Calculated properties

crystal & space group & system & method & remark & result \\
\hline
Fr$_4$Au$_4$Se$_3$S & No. 44 & pressure: 1.5 GPa & r2SCAN & without LO-TO splitting & top zone-centre optical mode 326 1/cm \\
TaNbMn2 & P4/mmm & - & rev-vdW-DF2 & - & density of electronic states g(E) within roughly 0.2 eV on either side of the Fermi level 0.313 states/eV per atom; average Fermi velocity 4.595 10⁵ m/s \\
CaMg2Ag2 & I4/mmm & - & PBEsol & - & stiffness matrix element C33 83.76 GPa; stiffness matrix element C44 19.15 GPa; Poisson's ratio (Hill) 0.376 \\
Mg$_2$ZnTe$_3$ & No. 164 & - & TM & - & volume per atom 24.6 Å³ per atom \\
Au$_5$Ag & No. 189 & +2.25% shear, axes [0001] and [11$\bar{2}$0] & r2SCAN & - & density of electronic states g(E) within roughly 0.2 eV on either side of the Fermi level 0.268 states/eV per atom; E$_{strain}$ 0.562 meV atom⁻¹; shear stress 0.442 GPa \\
V$_4$W & No. 166 & - & PBEsol & - & B$_0$ 219 GPa \\
Sr$_2$OI$_2$ & No. 72 & ε$_{biax}$ = +2% in the (100) plane, all other strains zero & r2SCAN+D4 & - & computed minimum direct energy gap 3.952 eV \\
Ge3S4Te2 & P3m1 & on the lattice of Sn3S4Te2 & rVV10 & - & minimum optical phonon frequency ω$_{min}$ at the Γ point (imaginary modes negative) -37.94 1/cm \\
CsRbInBr$_5$ & No. 47 & - & HSE06 & - & max. Γ phonon freq. (computed cell) 194.9 1/cm \\
TiSi$_4$C$_5$ & No. 156 & - & vdW-DF-cx & - & volume per atom 10.9 Å³ per atom \\
ordered Sc$_{0.5}$Al$_{0.5}$N & No. 123 & ε$_{biax}$ = +1.6% in the (001) plane, all other strains zero & r2SCAN & - & E$_{strain}$ 8.040 meV atom⁻¹; mean in-plane stress (negative in compression) 8.063 GPa \\
ZrCo$_2$P$_2$ & No. 164 & +2% uniaxial strain parallel to [11$\bar{2}$0] & PBEsol & - & density of electronic states g(E) within roughly 0.2 eV on either side of the Fermi level 0.828 states/eV per atom; E$_{strain}$ 3.294 meV atom⁻¹; longitudinal stress in uniaxial tension (+) or compression (−) 3.943 GPa \\